Computed values

formula, system, method, remark, free-surface segregation energy from a substitutional site in bulk Ir (negative if bound) (solute left where the cleavage finds it) [eV]
Zn impurity at the Sigma 11 (113) symmetric tilt boundary about [1-10] in fcc Ir, one solute atom per 0.86 nm², DFT (r2SCAN), not checked against measurements, -0.95